bare Ir(111), C atom (bonded to H, O and 2 C; one of 4 alike) of intact adsorbed Ti(OiPr)4, coverage 0.63 per nm² / r²SCAN ΔSCF on r²SCAN+rVV10 geometries (remark: not checked against measurements) / core-level C 1s binding-energy shift (relative to C bonded to H, O and 2 C in gaseous Ti(OiPr)4, after adding the adsorbate-free surface's work function): -0.35 eV / initial-state part of the C 1s shift (relative to C bonded to H, O and 2 C in gaseous Ti(OiPr)4, after adding the adsorbate-free surface's work function): 2.02 eV / final-state (screening) part of the C 1s shift (relative to C bonded to H, O and 2 C in gaseous Ti(OiPr)4, after adding the adsorbate-free surface's work function): -2.37 eV
α-quartz GeO2 in No. 152, potassium in an interstitial position (K_{i}) / HSE06 / minimum K–O interatomic distance in charge state +1: 2.39 Å
amorphous In-Ga-Zn oxide (In:Ga:Zn = 1:4:1), O atom (bonded to 2 Ga and 1 Zn; 3.68 Å from the defect) at interstitial H (charge +1; as a hydroxyl; nearest metals Ga at 2.4 Å, In at 2.7 Å, Ga at 3.0 Å, Zn at 3.1 Å and Ga at 3.4 Å) / LAK on r²SCAN geometries (remark: such values missed their lab check; a learned potential made the glass) / ¹⁷O NMR quadrupolar coupling parameter C_Q: 5.01 MHz
hexafluoroacetylacetone (enol) adsorbed on hydroxylated bixbyite In2O3(111), with 3.4 bridging OH per nm², associative (non-dissociative) adsorption at 0.56 nm⁻² / HSE06-D3//r²SCAN+rVV10 (remark: not checked against measurements; at best metastable, as a reacted form is lower in r2SCAN+rVV10) / electronic adsorption energy ΔE_ads, exothermic negative: -1.50 eV
Eu-substituted polar orthorhombic Hf0.5Zr0.5O2 with Eu on 12.5% of cation sites and 3.12% of the O sites vacant to compensate it, stress-free, Hf14Zr14Eu4O62 SQS supercell, one configuration / GGA-PBEsol (remark: not checked against measurements; 4f levels left out) / calculated electronic band gap (counting any defect levels): 3.71 eV
the reaction Ru(CO)5* → Ru(CO)4* + CO* on Al-terminated RuAl(100) precovered with 22.3 Ru per nm², 1.61 nm² cell / RPBE//rev-vdW-DF2 (remark: the program warned about an electronic state; an adsorbed state may be short-lived; it may split as it lands; the search may have missed a lower arrangement of the layer; no saddle was found on the path) / barrier along the proposed path, relative to the adsorbed reactant: 0.25 eV
bare Co(0001), band of the symmetric Co-Mo stretch of Mo bonded to three Cl, five Co and O (mixed with the motion of the slab's own bonds; one mode per cell) at the reacting site after the step MoOCl4 → MoOCl3* + Cl*, 0.8 nm² cell / r²SCAN+rVV10 (remark: not checked against measurements; the product may have lower forms; less sure, as it couples to atoms that were held) / infrared intensity per cell for polarization perpendicular to the surface: 0.0 km/mol
bare Ta(110), F atom (bonded to 3 Ta of the surface) of reacted HF (split into F (on Ta) and H (on Ta)), coverage 0.81 per nm² / PBEsol ΔSCF on r²SCAN+rVV10 geometries (remark: not checked against measurements; other products may be lower) / ΔBE(F 1s) vs. F bonded to H in HF(g) (adsorbate-free surface work function Φ added): -4.03 eV
baddeleyite-type HfO2, defect pair of titanium incorporated on the hafnium sublattice and fluorine incorporated on the oxygen sublattice (TiHf–FO), 3-fold Hf-coordinated O site, mean distance 2.08 Å, total magnetic moment 1 μB for q = 0 and 2 μB for q = -1 / HSE06 + one-dimensional multiphonon theory (remark: such values missed their lab check badly, and real capture can be far faster) / σn (direct multiphonon, 300 K, q = 0): 1.6e-14 cm² / σn (direct multiphonon, 150 K, q = 0): 2.5e-14 cm² / σn (direct multiphonon, 450 K, q = 0): 1.2e-14 cm² / direct multiphonon electron capture coefficient at 300 K for the defect in charge state 0: 1.5e-07 cm³/s / Ea of the electron capture cross section around 300 K, defect initially in charge state 0: -0.02 eV
gaseous SeMe(SiH3), name: methyl(silyl)selenium / G0W0@ωB97X-D3(BJ)//ωB97X-D3(BJ) (remark: not checked against measurements) / binding energy of occupied level 8, counted from the highest, with levels of like energy grouped: 20.7 eV / binding energy of occupied level 9, counted from the highest, with levels of like energy grouped: 23.9 eV
a-InGaZnO4 with 6.9 surface OH sites per nm², band of the bend of OH bonded to Ga and In (the higher in wavenumber of 2 such; one mode per cell) at the reacting site before the step O-SiH3* + H2O → O-SiH2(OH)* + H2 (earlier: SiH3(NiPr2) binds at O-H and loses NiPr2 as HNiPr2), computational cell 1.2 nm² in area / r²SCAN+rVV10 (remark: such values missed their lab check in r2SCAN+rVV10; one small patch, and a learned potential made the glass) / harmonic vibrational frequency: 1048 cm⁻¹ / harmonic wavenumber with deuterium substituted for hydrogen: 775 cm⁻¹
Nb(110) slab, initially bare, with H surface coverage of 9.8 atoms per square nanometre, periodic surface cell, 0.92 nm² in area / r²SCAN+rVV10 / ⟨q_Bader⟩, added H, CN_Nb = 3: -0.60 e / mean H-Nb bond length for added H bonded to 3 Nb: 2.029 Å